Within r2SCAN, Ba1 Ge2 Y1 in P2_1/c, No. 14 is found to have an atomic volume of 28.4 Å^3/atom. RbPO3 (rubidium metaphosphate) in P1, No. 1 was studied in r2SCAN, where its crystal density equals 3.20 g/cc, its E_hull (compound itself excluded from the hull) equals 48 meV atom⁻¹ and its cohesive energy equals 4.93 eV atom⁻¹. Within r2SCAN+U, F4 Fe1 V1 in Cmmm, No. 65 is found to have a computed smallest direct band-gap energy Eg,dir of 2.28 eV. Within r2SCAN+rVV10, Cu2 Hg1 O4 in I4_1/a, No. 88 (nonmagnetic calculation) is found to have a crystal density of 8.50 g/cc and a cohesive energy of 3.53 eV atom⁻¹. Ge1 O6 Ru1 Si1 in P4_2nm, No. 102 was studied in r2SCAN, where its maximum on-site magnetic moment equals 1.10 μ_B, its magnetization equals 0.00 T and its energy by which FM order is favored over the best competing order equals -17 meV per magnetic atom. ScIn4N5 in F-43m was studied in r2SCAN, where its magnetic moment equals 0.00 Bohr magnetons per atom. Al8 Fe3 Pd4 in I4/mmm, No. 139 was studied in r2SCAN, where its maximum on-site magnetic moment equals 2.06 μ_B, its magnetization equals 0.08 T, its spin polarization ratio at the Fermi energy (absolute value) equals 11 % and its energy by which FM order is favored over the best competing order equals -101.4 meV per magnetic atom. Within r2SCAN+U+rVV10, O7 Ti1 W2 in P-1, No. 2 is found to have a crystal density of 7.84 g/cc and an E_hull (compound itself excluded from the hull) of 25 meV atom⁻¹. Within r2SCAN, In2HfGeTe6 in P3 is found to have an atomic volume of 34.1 Å^3/atom. Within r2SCAN, As2 C2 Ca1 in P-1, No. 2 is found to have an E_hull (compound itself excluded from the hull) of 91 meV atom⁻¹, a cohesive energy of 5.05 eV atom⁻¹ and a DOS at the Fermi level of 0.09 per eV per atom. Within r2SCAN, Au1 Ba3 Ra2 Sb3 in P6_3/mcm, No. 193 is found to have an atomic volume of 41.0 Å^3/atom. The (122) facet of As1 In1 Sn2 in Pmmn, No. 59 was studied in r2SCAN+rVV10, where its specific surface energy equals 0.71 J/m^2. Ni1 Pd5 Te1 in P4/mmm, No. 123 was studied in r2SCAN, where its computed bandgap equals 0.00 eV. Within r2SCAN+U+rVV10, Cu2 Fe1 Ga1 O7 Rh2 in R3m, No. 160 (remark: the magnetic order is undecided) is found to have a maximum on-site magnetic moment of 3.61 μ_B and a magnetization of 0.00 T. Within r2SCAN, Co12 Mn2 P7 in P2_1/m, No. 11 is found to have an atomic volume of 11.0 Å^3/atom. Within isotropic Eliashberg theory in r2SCAN, Al1 C2 Pa2 in I4/mmm, No. 139 is found to have a r2SCAN superconducting transition temperature from isotropic Eliashberg theory of 0.0 K. Within r2SCAN, Ce1 Ni1 in Fd-3m, No. 227 (nonmagnetic calculation) is found to have a formation energy per atom of -0.09 eV atom⁻¹. Measurements on Ce1 Ni1 (Cmcm) find a formation enthalpy of -60.6 kJ/mol (298 K, high temperature calorimetry). Cu3 Mo1 O6 in Pa-3, No. 205 was studied in r2SCAN, where its maximum on-site magnetic moment equals 0.59 μ_B, its magnetization equals 0.00 T and its energy by which FM order is favored over the best competing order equals -31 meV per magnetic atom. Fe1 Hf2 In1 O6 in Ibca, No. 73 was studied in r2SCAN+U, where its crystal density equals 7.93 g/cc, its E_hull (compound itself excluded from the hull) equals 223 meV atom⁻¹ and its DOS at the Fermi level equals 0.07 per eV per atom. Fe7(BF4)F20 in P1 was studied in r2SCAN+U, where its K0 equals 25 GPa. Within r2SCAN+U, Au5 O4 V1 in P-1, No. 2 is found to have a formation energy per atom of -0.82 eV atom⁻¹. Within r2SCAN+U, O6 Ti1 W2 in P-42_1m, No. 113 is found to have a formation energy per atom of -2.42 eV atom⁻¹. Al2 Ni2 O5 in Pmma, No. 51 was studied in r2SCAN+U, where its maximum on-site magnetic moment equals 1.68 μ_B, its magnetization equals 0.00 T and its energy by which FM order is favored over the best competing order equals -70 meV per magnetic atom. Nb1 S5 W1 in Pm, No. 6 was studied in r2SCAN+rVV10, where its atomic volume equals 19.5 Å^3/atom. Within r2SCAN, Au1 N1 O3 in Cmcm, No. 63 is found to have a crystal density of 5.41 g/cc, an E_hull (compound itself excluded from the hull) of 76 meV atom⁻¹ and a cohesive energy of 3.43 eV atom⁻¹. Cu2 O5 Ru1 in P2/m, No. 10 was studied in HSE06, where its atomic volume equals 10.1 Å^3/atom. Ag1 Ge1 Sr2 in Amm2, No. 38 was studied in r2SCAN+rVV10, where its computed bandgap equals 0.00 eV. Within r2SCAN, TiNbWAu in P4/nmm is found to have a magnetic moment of 0.00 Bohr magnetons per atom. Cr2 Sc1 Zn1 in P4mm, No. 99 was studied in r2SCAN, where its maximum on-site magnetic moment equals 2.98 μ_B, its magnetization equals 0.00 T and its spin polarization ratio at the Fermi energy (absolute value) equals 0.00 %. Al1 Fe4 Ge1 O8 in Cm, No. 8 was studied in HSE06, where its computed smallest direct band-gap energy Eg,dir equals 1.08 eV. The (110) facet of chalcopyrite ZnGeSb2 was studied in r2SCAN, where its specific surface energy equals 0.58 J/m^2. The (10-12) surface of Nb3Mn3ZnSi2 in P-62c was studied in r2SCAN, where its specific surface energy equals 2.43 J/m^2.